Task: estimate the GW (G0W0@PBE) result for rhombohedral BaTiO3 [R3m] (-0.8% biaxial strain in the (0001) plane).
Answer: theoretical minimum direct energy gap 4.559 eV
When unstrained BaTiO3 (tetragonal, P4mm) is measured, the smallest direct gap is 3.05 eV (single crystal, 298 K, from k^2 extrapolation, optical absorption edge).

Q: What does HSE06 give for marcasite ruthenium diphosphide?
A: The theoretical minimum direct energy gap is 1.796 eV.

Task: estimate the PBE0 result for Pb2HfTiO6 [P4/mmm].
Answer: theoretical minimum direct energy gap 3.558 eV

Q: What does PBEsol give for Sr2SnTiO6 [Pmm2]?
A: The theoretical minimum direct energy gap is 2.797 eV.

Q: What does GLLB-SC give for InAl2P3 [I-4m2] (lattice parameters set to InAl2As3 values)?
A: The theoretical minimum direct energy gap is 2.853 eV.

Q: What does MS2 give for CaPbSn2O6 [P4/mmm]?
A: The theoretical minimum direct energy gap is 3.133 eV.

Q: What does HSE06 give for Ca6As2Cl3Br3 [Pmmm] ((001) in-plane biaxial strain of -4.5%)?
A: The theoretical minimum direct energy gap is 2.244 eV.

Task: estimate the HSE06@PBE result for B1 barium telluride.
Answer: theoretical minimum direct energy gap 2.718 eV

Task: estimate the GLLB-SC result for a 2D form of gallium(II) sulfide.
Answer: theoretical minimum direct energy gap 3.773 eV

Q: What does HSEsol give for ordered Sc0.5In0.5N [R-3m] (under 2 GPa)?
A: The theoretical minimum direct energy gap is 3.530 eV.

Task: estimate the HSE06 result for Ba2YCu5S6 [C2/m] (+1.5% biaxial strain in the (100) plane).
Answer: theoretical minimum direct energy gap 2.201 eV

Task: estimate the GW (G0W0@PBEsol) result for Ca3CdO4 [Cmmm] (uniaxial ε_[100] = -1.5%, ε⊥ = 0).
Answer: theoretical minimum direct energy gap 4.542 eV

Task: estimate the PBE result for Li2PbSrH6 [P4/mmm] (lattice parameters set to Li2BaSrH6 values).
Answer: theoretical minimum direct energy gap 2.245 eV

Task: estimate the PBEsol result for NiAs-type magnesium sulfide.
Answer: theoretical minimum direct energy gap 3.505 eV

Q: What does PBE give for AlB5N6 [Cm] ((001) in-plane biaxial strain of +2.4%)?
A: The theoretical minimum direct energy gap is 5.536 eV.

Q: What does HSE06 give for a 2D form of BiAsTa2O4S4 (lattice parameters set to BiPTa2O4S4 values)?
A: The theoretical minimum direct energy gap is 3.129 eV.